A platinum-on-vanadium substitution (Pt_V) in V2Ca3O8 in C2/m, monoclinic (1-in-8 replacement) was studied in PBEsol, where its calculated HOMO-LUMO energy gap ΔEHL equals 0.523 eV.

Within r²SCAN+D3(BJ), a 2D form of ZrS2 in R-3m, rhombohedral (3 monolayers) is found to have a directional harmonic mean hole mass ⟨1/mh*⟩⁻¹ of 0.309 mₑ.

A boron-on-carbon substitution (B_C) (site 1 of 6) in CrMo3Ta2C6 in P3m1, trigonal (1-in-24 replacement) was studied in r2SCAN, where its DOS within ~0.4 eV of EF equals 0.460 states/eV per atom.

A neutral Cr vacancy (14-fold site) in V4MoCr3 in Pmmm (32-atom cell) was studied in PBEsol, where its DOS within ~0.4 eV of EF equals 1.024 states/eV per atom.

O substituting for N in V3PdN in R-3m (1 in 7) was studied in r2SCAN, where its lattice constant a equals 5.537 angstrom, its unit cell dimension c equals 6.775 angstrom, its mean dopant-site bond length (CN = 6) equals 1.975 angstrom and its volume change per atom equals 0.028 %.

Within r²SCAN+D3(BJ)-ATM, a germanium-on-antimony substitution (Ge_Sb) (5-fold site) in a sheet of InSb2S4F (1-in-8 replacement) (remark: doubtful) is found to have an electron affinity χ of 5.02 eV.

Within MACE-MPA-0 (machine-learned potential), SnInO2 in C2/m, monoclinic is found to have a bulk modulus B of 104 GPa.

Mn4HfAs2(100) surface in P42/mnm, tetragonal (10.4 Å slab) was studied in PBEsol+DMFT, where its maximum dynamically screened moment of a d shell in the paramagnetic state equals 3.549 μ_B and its largest instantaneous d-electron local moment equals 3.707 μ_B.

Within PET-OMat-S+D3(BJ) (machine-learned potential), Al3Zn2MgSb3Te3 in Cm, monoclinic is found to have a bulk modulus B of 49 GPa.

Cu5Sb(010) surface in C2/m, monoclinic (3.7 Å slab) was studied in HSE06, where its calculated VBM–CBM gap equals 0.00 eV.

A neutral zinc antisite on the tin site (Zn_Sn) in SnZn5La2 in P21/m, monoclinic (32-atom supercell) was studied in PBEsol, where its DOS within ~0.4 eV of EF equals 0.556 states/eV per atom.

Within r2SCAN, a neutral native gallium interstitial (Ga_i) in GaPd5Y in P4/mmm, tetragonal (28-atom host supercell, chemical potentials taken from the elemental phases) is found to have a ΔEf of -1.84 eV.

Within HISS, Be7FeCu8 in Cmmm (middle pair) (remark: doubtful: it includes the strain energy of another functional's geometry) is found to have a pairwise interaction energy ΔE_int (positive = repulsive) of -0.814 eV.

Within r2SCAN, a magnesium-on-vanadium substitution (Mg_V) in NbVO4 in Pbcn, orthorhombic (1-in-8 replacement) is found to have a DOS within ~0.4 eV of EF of 0.190 states/eV per atom, a spin polarization P close to the Fermi level of 98.55 %, a total spin magnetic moment of the cell of 13 μ_B and a maximum spin magnetic moment on a single atom of 1.521 μ_B.

Within r2SCAN, rock-salt HfC in Fm-3m is found to have a DOS within ~0.4 eV of EF of 0.126 states/eV per atom.

A neutral bromine vacancy defect (Vac_Br) (site 2 of 2) in AuFr4Br3 in Cmmm, orthorhombic (32-atom supercell) was studied in PBEsol, where its calculated width of the largest electronic gap close to EF equals 2.698 eV and its calculated HOMO-LUMO energy gap ΔEHL equals 0.077 eV.

Within TM, N substituting for O in Hg5O4Cl2 in Ibam (1 in 16) (remark: doubtful: it includes the strain energy of another functional's geometry) is found to have a substitutional energy of 3.51 eV.

Within SevenNet-l3i5+D3(BJ) (machine-learned potential), InGa2AlS6 in C2/c is found to have an E_f of -0.84 eV/atom.

A barium-on-cesium substitution (Ba_Cs) in Au3K2CsSb2 in R-3m, rhombohedral (1-in-4 replacement) was studied in LAK (remark: doubtful: it includes the strain energy of another functional's geometry), where its substitutional energy equals 0.37 eV.

In2Pd4LaMg(11-20) surface in R-3m, rhombohedral (11.3 Å slab) was studied in PBEsol, where its work function φ equals 4.01 eV.

HfBa2OS3(010) surface in Immm, orthorhombic (5.0 Å slab) was studied in r2SCAN, where its ionisation energy equals 4.84 eV.

RuCrNbTa in P4mm, tetragonal was studied in WC (remark: doubtful: it includes the strain energy of another functional's geometry), where its E_f equals -0.22 eV/atom.

A bismuth-on-tin substitution (Bi_Sn) (site 2 of 2) in Sn4MgSe5 in C2/m, monoclinic (1-in-12 replacement) was studied in PET-OMat-S (machine-learned potential), where its substitutional energy equals 0.51 eV.

An iron-on-cobalt substitution (Fe_Co) in cubic Laves phase Co2Hf (1-in-16 replacement) was studied in PBEsol, where its DOS within ~0.4 eV of EF equals 1.278 states/eV per atom, its spin polarization P close to the Fermi level equals -8.75 %, its total spin magnetic moment of the cell equals 3.512 μ_B and its maximum spin magnetic moment on a single atom equals 1.363 μ_B.

A neutral iodine antisite on the tellurium site (I_Te) (3-fold site) in beta-TeI in C2/m, monoclinic (24-atom supercell) was studied in HSE06+D3(BJ), where its calculated width of the largest electronic gap close to EF equals 1.057 eV and its calculated HOMO-LUMO energy gap ΔEHL equals 0.000 eV. Experiment gives undoped TeI (β, C2/m) a band gap of 0.78 eV (single crystal, thermal gap from conductivity, electrical conductivity vs temperature).

Within PBEsol, ZnIrLa(010) surface in Pnma, orthorhombic (8.3 Å slab) is found to have a work function φ of 3.21 eV.

A slab model of the (001) surface of VSiO3 (with a thickness of about 10 Å, orientation given in the ordered crystal's own axes) was studied in HSE06 (remark: not the ground state), where its maximum spin magnetic moment on a single atom equals 2.256 μ_B.

A neutral Nb vacancy (site 1 of 2) in alpha-NbO2 in I41/a (48-atom cell, O-rich) was studied in MACE-MPA-0 (machine-learned potential), where its ΔEf equals -5.46 eV.

InTi3S6(11-20) surface in R-3, rhombohedral (11.6 Å slab) was studied in PBEsol, where its E_surf equals 0.47 J/m2.

Within HSE06, the (100) surface of In3NP2 in Imm2 (7.9 Å film) is found to have a calculated VBM–CBM gap of 1.70 eV.

WMoTl2BaO8 in R3m, rhombohedral was studied in r2SCAN (remark: doubtful: the cell and its end members may not have kept one structure), where its ΔH_mix relative to BaTl2Mo2O8 (R-3m) and BaTl2W2O8 (R-3m) equals 0.129 meV/atom.

Cr substituting for Mo (site 1 of 2) in TaW4Mo3 in Pmmm (1 in 12) was studied in HSE06, where its substitutional energy equals 1.41 eV.